Simulation summary

NdCd12 intermetallic [I4/mmm, No. 139], (321) slab / r2SCAN / γ_surf: 0.74 J/m²
Ge3Te4 [R-3m, No. 166], (01-18) slab / r²SCAN+D4 / γ_surf: 0.29 J/m²
ordered GaSb0.75As0.25 [I-42m, No. 121], (211) slab / r²SCAN+rVV10 / γ_surf: 0.78 J/m²
Sr3Hg2 [P4/mbm], (211) surface / r2SCAN / γ_surf: 0.52 J/m²
In4SbS8 [F-43m, No. 216], (311) slab / r²SCAN+rVV10 / γ_surf: 0.37 J/m²
Ba4P2O [P21/c, No. 14], (100) slab / r2SCAN / γ_surf: 0.46 J/m²
Zr2Zn [I4/mmm], (107) surface / r2SCAN / γ_surf: 1.77 J/m²
SrRh2Ge2 (strontium rhodium germanide) [I4/mmm, No. 139], (103) slab / r2SCAN / γ_surf: 1.12 J/m²
YTaN2 (yttrium tantalum nitride) [Pnma, No. 62], (012) slab / r2SCAN / γ_surf: 1.91 J/m²
MgCoNi intermetallic [Imma, No. 74], (301) slab / r2SCAN / γ_surf: 1.91 J/m²
Ca4Rh3 intermetallic [I-43d, No. 220], (100) slab / r2SCAN (remark: perhaps lowered by a distortion) / γ_surf: 0.36 J/m²
dizirconium silicide (Zr2Si) [I4/mcm, No. 140], (332) slab / r2SCAN / γ_surf: 2.14 J/m²
ordered Hg0.4Cd0.4Zn0.2Te [I-4m2, No. 119], (001) slab / r²SCAN+rVV10 / γ_surf: 0.23 J/m²
Y2HgO4 [Fd-3m], (100) surface / r2SCAN / γ_surf: 0.84 J/m²
LuTa7O19 (lutetium tantalum oxide) [P-6c2, No. 188], (10-12) slab / r2SCAN / γ_surf: 1.25 J/m²
La4InSb2 (lanthanum indium antimonide) [I-42d, No. 122], (310) slab / r²SCAN+rVV10 / γ_surf: 1.00 J/m²
BaCu2S2 [Pnma], (001) surface / r2SCAN (remark: perhaps lowered by a distortion) / γ_surf: 0.64 J/m²
LaGeH [Pnma], (112) surface / r2SCAN / γ_surf: 0.94 J/m²
Zr3SiO8 [I-42m, No. 121], (001) slab / r2SCAN / γ_surf: 1.39 J/m²
wurtzite TlAs, (11-20) slab / r2SCAN / γ_surf: 0.31 J/m²
D024 TiPd3, (10-10) slab / r2SCAN / γ_surf: 1.93 J/m²
Ti6IrGa intermetallic [Pm-3, No. 200], (210) slab / LDA / γ_surf: 2.28 J/m²
NiCu3 intermetallic [Pm-3m, No. 221], (211) slab, without spin polarization / r2SCAN / γ_surf: 2.02 J/m²
LaMg4Ag2 intermetallic [I4/mmm, No. 139], (100) slab / r2SCAN (remark: perhaps lowered by a distortion) / γ_surf: 0.78 J/m²